Calculated properties

With harmonic transition-state theory on rev-vdW-DF2, we obtain for the reaction Al(C2H5)(EtCp)* → Al(C2H5)* + (EtCp)* on Al/Co-terminated CoAl(110) (remark: this method missed its lab check on barriers; the program warned about an electronic state; the saddle has no imaginary mode on a rigid slab) a 200 °C forward rate constant, log10(k/s⁻¹) of 7.5, a 300 °C forward rate constant, log10(k/s⁻¹) of 8.5 and a 400 °C forward rate constant, log10(k/s⁻¹) of 9.2.

Calculations on the decomposition SiCl₂I* → SiClI* + Cl* over Si-terminated PtSi(011), indexed with b < a < c with harmonic transition-state theory on r²SCAN+rVV10//rev-vdW-DF2 (remark: the same calculation in rev-vdW-DF2 missed its lab check on barriers) yield a 200 °C forward rate constant, log10(k/s⁻¹) of 7.9, a 300 °C forward rate constant, log10(k/s⁻¹) of 8.7, a 400 °C forward rate constant, log10(k/s⁻¹) of 9.3 and a log10 of the reverse rate coefficient in s⁻¹ per surface site at 300 °C, for unit coverages of the reacting species of 5.2.

Calculations on SiCl₂N(C(CH₃)(NCH(CH₃)₂))(CH(CH₃)₂)* → SiClN(C(CH₃)(NCH(CH₃)₂))(CH(CH₃)₂)* + Cl* on the Ni/Si-terminated NiSi(111) surface with harmonic transition-state theory on optB88-vdW//rev-vdW-DF2 (remark: the same calculation in rev-vdW-DF2 missed its lab check on barriers; the barrier may be too low, as DFT didn't follow the whole path) yield a 200 °C forward rate constant, log10(k/s⁻¹) of 9.0, a 300 °C forward rate constant, log10(k/s⁻¹) of 9.6 and a 400 °C forward rate constant, log10(k/s⁻¹) of 10.0.

Calculations on the dissociation of adsorbed HCOOH into adsorbed HCOO and H on CO-precovered Ru(0001) (9.8 CO per nm²) (periodic surface cell of 1.02 square nanometres) with harmonic transition-state theory on rev-vdW-DF2 (remark: this method missed its lab check on clean surfaces' barriers) yield a 200 °C forward rate constant, log10(k/s⁻¹) of 6.2, a 300 °C forward rate constant, log10(k/s⁻¹) of 7.3, a 400 °C forward rate constant, log10(k/s⁻¹) of 8.1 and a log10 of the reverse rate coefficient in s⁻¹ per surface site at 300 °C, for unit coverages of the reacting species of 3.4.

With harmonic transition-state theory on RPBE//rev-vdW-DF2, we obtain for the reaction CH3CH2CHC* → CH3CHCHC* + H* on Si-terminated C54-TiSi2(111) a 200 °C forward rate constant, log10(k/s⁻¹) of 0.6, a 300 °C forward rate constant, log10(k/s⁻¹) of 2.7, a 400 °C forward rate constant, log10(k/s⁻¹) of 4.1 and a log10 of the reverse rate coefficient in s⁻¹ per surface site at 300 °C, for unit coverages of the reacting species of 6.7.

With harmonic transition-state theory on optB88-vdW//rev-vdW-DF2, we obtain for dissociation of adsorbed TiCl₃ into adsorbed TiCl₂ and an adsorbed Cl atom on Al-terminated γ-TiAl(110) (remark: the same calculation in rev-vdW-DF2 missed its lab check on barriers) a 200 °C forward rate constant, log10(k/s⁻¹) of 8.7, a 300 °C forward rate constant, log10(k/s⁻¹) of 9.4, a 400 °C forward rate constant, log10(k/s⁻¹) of 9.9 and a log10 of the reverse rate coefficient in s⁻¹ per surface site at 300 °C, for unit coverages of the reacting species of 11.9.

Calculations on the reaction Ru(Me-amd)2* → Ru(CH3NC(CH3)NCH2)(Me-amd)* + H* on Al-terminated RuAl(100) (Me-amd: N,N'-dimethylacetamidinate) with harmonic transition-state theory on RPBE//rev-vdW-DF2 (remark: the barrier may be too low, as DFT didn't follow the whole path) yield a 200 °C forward rate constant, log10(k/s⁻¹) of -3.5, a 300 °C forward rate constant, log10(k/s⁻¹) of -0.8, a 400 °C forward rate constant, log10(k/s⁻¹) of 1.1 and a log10 of the reverse rate coefficient in s⁻¹ per surface site at 300 °C, for unit coverages of the reacting species of -2.5.

With harmonic transition-state theory on r²SCAN+rVV10//rev-vdW-DF2, we obtain for *MoOCl₄ → *MoCl₄ + *O on Mo(110) predosed with boron to 23.2 atoms nm⁻² (periodic surface cell of 1.12 square nanometres) (remark: the same calculation in rev-vdW-DF2 missed its lab check on clean surfaces' barriers; an adsorbed state may be short-lived; an earlier saddle may be higher; may be too fast, as any rise to the separated fragments isn't counted) a 200 °C forward rate constant, log10(k/s⁻¹) of 3.0, a 300 °C forward rate constant, log10(k/s⁻¹) of 4.8 and a 400 °C forward rate constant, log10(k/s⁻¹) of 6.1.

Calculations on the reaction SiBr3* → SiBr2* + Br* on Si-terminated ZrSi2(021) (axes c < a < b) with harmonic transition-state theory on optB88-vdW//rev-vdW-DF2 (remark: the same calculation in rev-vdW-DF2 missed its lab check on barriers; no saddle was found on the path) yield a 200 °C forward rate constant, log10(k/s⁻¹) of 10.1, a 300 °C forward rate constant, log10(k/s⁻¹) of 10.8, a 400 °C forward rate constant, log10(k/s⁻¹) of 11.2 and a log10 of the reverse rate coefficient in s⁻¹ per surface site at 300 °C, for unit coverages of the reacting species of 4.3.

With harmonic transition-state theory on optB88-vdW//rev-vdW-DF2, we obtain for the reaction cyclo[C(C)CHCHCHCH]* → cyclo[C(C)CCHCHCH]* + H* on Ir(111) (remark: the same calculation in rev-vdW-DF2 missed its lab check on barriers) a 200 °C forward rate constant, log10(k/s⁻¹) of 4.9, a 300 °C forward rate constant, log10(k/s⁻¹) of 6.5, a 400 °C forward rate constant, log10(k/s⁻¹) of 7.6 and a log10 of the reverse rate coefficient in s⁻¹ per surface site at 300 °C, for unit coverages of the reacting species of 7.1.

Calculations on the elementary step SiHI₂* + * → SiHI* + I* on tetragonal MoSi₂(112) with Si termination with harmonic transition-state theory on rev-vdW-DF2 (remark: this method missed its lab check on barriers) yield a 200 °C forward rate constant, log10(k/s⁻¹) of 12.3, a 300 °C forward rate constant, log10(k/s⁻¹) of 12.3, a 400 °C forward rate constant, log10(k/s⁻¹) of 12.3 and a log10 of the reverse rate coefficient in s⁻¹ per surface site at 300 °C, for unit coverages of the reacting species of 8.0.

With harmonic transition-state theory on rev-vdW-DF2, we obtain for the elementary step Rh(CH₂CHCH₂)₂* + O* → Rh(CH₂CHCH₂)(CH₂CHCH)* + OH* on Rh(111) (remark: this method missed its lab check on barriers) a log10 of the site-normalized forward rate constant in s⁻¹ at unit coverages, 200 °C of -1.1, a log10 of the site-normalized forward rate constant in s⁻¹ at unit coverages, 300 °C of 1.4, a log10 of the site-normalized forward rate constant in s⁻¹ at unit coverages, 400 °C of 3.1 and a log10 of the reverse rate coefficient in s⁻¹ per surface site at 300 °C, for unit coverages of the reacting species of -0.5.